Calculated properties

NaSm3SiS7 (No. 173), (11-20) surface plane, terminated by a half layer of Na2Si2S2, with 2 S beneath | r2SCAN | shift of the outer Si atoms toward the vacuum, relative to the slab midplane: -1.07 Å | shift of the outer S atoms toward the vacuum, relative to the slab midplane: -0.20 Å | shift of the outer Na atoms toward the vacuum, relative to the slab midplane: 0.32 Å
KScO2 (No. 166), (10-14) surface plane, O-terminated, with KSc beneath | r2SCAN | shift of the outer O atoms toward the vacuum, relative to the slab midplane: -0.10 Å